Computed values

r2SCAN+rVV10 predicts that one C atom on free-standing monolayer 1H-WSe2 with two Se vacancies, one in each face and as close as they can be (where it lands) has a highest harmonic vibrational frequency of the guest (sheet fixed) of 750 cm⁻¹, a wavenumber of the guest's 2nd highest vibration in the harmonic approximation (sheet immobilised) of 745 cm⁻¹ and a 3rd highest harmonic vibrational frequency of the guest (sheet fixed) of 463 cm⁻¹.

r2SCAN+rVV10 predicts that a free-standing 1H-MoS₂ monolayer with one top-face S monovacancy and a single C atom on the sheet (from-above landing site) has a highest harmonic vibrational frequency of the guest (sheet fixed) of 623 cm⁻¹, a wavenumber of the guest's 2nd highest vibration in the harmonic approximation (sheet immobilised) of 621 cm⁻¹ and a 3rd highest harmonic vibrational frequency of the guest (sheet fixed) of 560 cm⁻¹.

r2SCAN+rVV10 predicts that one O atom on free-standing graphene with a single C vacancy whose 3 rim atoms are replaced by N (at the landing position) has a highest harmonic vibrational frequency of the guest (sheet fixed) of 955 cm⁻¹, a wavenumber of the guest's 2nd highest vibration in the harmonic approximation (sheet immobilised) of 378 cm⁻¹ and a 3rd highest harmonic vibrational frequency of the guest (sheet fixed) of 240 cm⁻¹.

r2SCAN+rVV10 predicts that one F atom on free-standing graphene with a trivacancy (at the saddle point for passage through the sheet) (remark: within the noise) has a 3rd highest harmonic vibrational frequency of the guest (sheet fixed) of 62 cm⁻¹.